Computed values

scandium cobalt nickel boride (Sc2Co5NiB2) (P4/mbm); r²SCAN; electric field gradient Vzz at Sc: -2.92 ×10²¹ V/m²; ηQ(Sc): 0.89; unsigned quadrupole coupling constant (QCC) of Sc: 15.5 MHz; highest Sc NQR frequency: 3.04 MHz; electric field gradient Vzz at Ni: -3.31 ×10²¹ V/m²; ηQ(Ni): 0.00
cerium zinc germanide (Ce2Zn6Ge3) (P-62m); r²SCAN; electric field gradient Vzz at Ge: 4.95 ×10²¹ V/m²; ηQ(Ge): 0.02; unsigned quadrupole coupling constant (QCC) of Ge: 23.4 MHz; highest Ge NQR frequency: 3.91 MHz
NbAuZnGa (Pmmm); r²SCAN; electric field gradient Vzz at Nb: 0.98 ×10²¹ V/m²; ηQ(Nb): 0.73; unsigned quadrupole coupling constant (QCC) of Nb: 7.56 MHz; highest Nb NQR frequency: 1.20 MHz; electric field gradient Vzz at Zn: 4.39 ×10²¹ V/m²; ηQ(Zn): 0.44
Ti-Mn-Pd compound Ti2MnPd9 (P4/mmm); r²SCAN; electric field gradient Vzz at Ti: -0.07 ×10²¹ V/m²; ηQ(Ti): 0.00; unsigned quadrupole coupling constant (QCC) of Ti: 0.445 MHz; highest Ti NQR frequency: 0.095 MHz; electric field gradient Vzz at Mn: 0.72 ×10²¹ V/m²; ηQ(Mn): 0.00
Sc3ZrCo4 (P4/mmm); r²SCAN; electric field gradient Vzz at Zr: 0.03 ×10²¹ V/m²; electric field gradient Vzz at Co: 0.39 ×10²¹ V/m²; ηQ(Co): 0.99; unsigned quadrupole coupling constant (QCC) of Co: 3.92 MHz; highest Co NQR frequency: 0.751 MHz
Cr3GeC (Cmcm); r²SCAN; electric field gradient Vzz at Ge: 10.5 ×10²¹ V/m²; ηQ(Ge): 0.03; unsigned quadrupole coupling constant (QCC) of Ge: 49.9 MHz; highest Ge NQR frequency: 8.32 MHz; electric field gradient Vzz at C: 0.35 ×10²¹ V/m²; ηQ(C): 0.04
Sc-Zr-Ni-Al compound ScZr2Ni3Al3 (Amm2); r²SCAN; electric field gradient Vzz at Sc: 1.20 ×10²¹ V/m²; ηQ(Sc): 0.75; unsigned quadrupole coupling constant (QCC) of Sc: 6.40 MHz; highest Sc NQR frequency: 1.29 MHz; electric field gradient Vzz at Zr: 3.57 ×10²¹ V/m²; ηQ(Zr): 0.53
titanium niobium sulfide (TiNb2S4) (C2/m); r²SCAN; electric field gradient Vzz at Ti: -2.36 ×10²¹ V/m²; ηQ(Ti): 0.12; unsigned quadrupole coupling constant (QCC) of Ti: 14.1 MHz; highest Ti NQR frequency: 3.01 MHz; electric field gradient Vzz at Nb: -3.47 ×10²¹ V/m²; ηQ(Nb): 0.21
AlHS (Pnnm); r2SCAN+rVV10; electric field gradient Vzz at Al: -4.61 ×10²¹ V/m²; ηQ(Al): 0.11; unsigned quadrupole coupling constant (QCC) of Al: 16.3 MHz; highest Al NQR frequency: 4.89 MHz; electric field gradient Vzz at H: 1.04 ×10²¹ V/m²; ηQ(H): 0.04
Hf4GeN2 (Cmcm); r²SCAN; electric field gradient Vzz at Ge: -6.48 ×10²¹ V/m²; ηQ(Ge): 0.67; unsigned quadrupole coupling constant (QCC) of Ge: 30.7 MHz; highest Ge NQR frequency: 4.93 MHz; electric field gradient Vzz at N: -1.72 ×10²¹ V/m²; ηQ(N): 0.80
sodium copper magnesium sulfide (NaCuMgS2) (P2/c); r²SCAN; electric field gradient Vzz at Na: -0.83 ×10²¹ V/m²; ηQ(Na): 0.53; unsigned quadrupole coupling constant (QCC) of Na: 2.09 MHz; highest Na NQR frequency: 1.09 MHz; electric field gradient Vzz at Cu: -12.1 ×10²¹ V/m²; ηQ(Cu): 0.20
palladium ruthenium telluride (PdRuTe4) (P2_1/c); r²SCAN; electric field gradient Vzz at Pd: -1.26 ×10²¹ V/m²; ηQ(Pd): 0.16; unsigned quadrupole coupling constant (QCC) of Pd: 20.1 MHz; highest Pd NQR frequency: 6.00 MHz; electric field gradient Vzz at Ru: -3.97 ×10²¹ V/m²; ηQ(Ru): 0.34
zinc manganese oxide (ZnMn11O16) (C222); r2SCAN+U; electric field gradient Vzz at Zn: -1.45 ×10²¹ V/m²; ηQ(Zn): 0.11; unsigned quadrupole coupling constant (QCC) of Zn: 4.29 MHz; highest Zn NQR frequency: 1.28 MHz
Y6CO2N2 (C2/m); r²SCAN; electric field gradient Vzz at C: -0.69 ×10²¹ V/m²; ηQ(C): 0.84; electric field gradient Vzz at O: 0.59 ×10²¹ V/m²; ηQ(O): 0.17; unsigned quadrupole coupling constant (QCC) of O: 0.364 MHz; highest O NQR frequency: 0.109 MHz
MgPt4Al3 (Pmma); r²SCAN; electric field gradient Vzz at Mg: -0.41 ×10²¹ V/m²; ηQ(Mg): 0.25; unsigned quadrupole coupling constant (QCC) of Mg: 1.97 MHz; highest Mg NQR frequency: 0.584 MHz
KSrB12 (Fm-3m); r²SCAN; electric field gradient Vzz at K: 0.00 ×10²¹ V/m²; electric field gradient Vzz at Sr: 0.00 ×10²¹ V/m²; electric field gradient Vzz at B: -1.46 ×10²¹ V/m²; ηQ(B): 0.09; unsigned quadrupole coupling constant (QCC) of B: 1.43 MHz; highest B NQR frequency: 0.715 MHz
monoclinic ZrO2 (P21/c); r²SCAN; electric field gradient Vzz at Zr: 5.55 ×10²¹ V/m²; ηQ(Zr): 0.06; unsigned quadrupole coupling constant (QCC) of Zr: 23.6 MHz; highest Zr NQR frequency: 7.08 MHz
Ca6Ge2O (Fm-3m); r²SCAN; electric field gradient Vzz at Ca: -2.97 ×10²¹ V/m²; ηQ(Ca): 0.00; unsigned quadrupole coupling constant (QCC) of Ca: 2.93 MHz; highest Ca NQR frequency: 0.628 MHz; electric field gradient Vzz at Ge: 0.00 ×10²¹ V/m²; electric field gradient Vzz at O: 0.00 ×10²¹ V/m²
Cu3Fe2Se6O18 (P2_1/c); r2SCAN+U; electric field gradient Vzz at Fe: 2.19 ×10²¹ V/m²; ηQ(Fe): 0.52
Ca-Pt-Al compound CaPt4Al6 (P-6m2); r²SCAN; electric field gradient Vzz at Ca: -1.68 ×10²¹ V/m²; ηQ(Ca): 0.00; unsigned quadrupole coupling constant (QCC) of Ca: 1.66 MHz; highest Ca NQR frequency: 0.355 MHz
barium lanthanum iridium oxide (Ba3LaIrO6) (R-3c); r²SCAN; electric field gradient Vzz at Ba: -12.0 ×10²¹ V/m²; ηQ(Ba): 0.99; unsigned quadrupole coupling constant (QCC) of Ba: 68.2 MHz; highest Ba NQR frequency: 39.3 MHz; electric field gradient Vzz at La: -39.2 ×10²¹ V/m²; ηQ(La): 0.00
BiIn2AlSe6 (C2/c); r2SCAN+rVV10; electric field gradient Vzz at Bi: -9.71 ×10²¹ V/m²; ηQ(Bi): 0.74; unsigned quadrupole coupling constant (QCC) of Bi: 99.1 MHz; highest Bi NQR frequency: 15.8 MHz; electric field gradient Vzz at In: -12.9 ×10²¹ V/m²; ηQ(In): 0.56
MgCu2SiS4 (Pmn2_1); r²SCAN; electric field gradient Vzz at Cu: -1.44 ×10²¹ V/m²; ηQ(Cu): 1; unsigned quadrupole coupling constant (QCC) of Cu: 7.66 MHz; highest Cu NQR frequency: 4.42 MHz; electric field gradient Vzz at Mg: 0.52 ×10²¹ V/m²; ηQ(Mg): 0.47
YAg3 (Pmmn); r²SCAN; electric field gradient Vzz at Y: 1.99 ×10²¹ V/m²; ηQ(Y): 0.64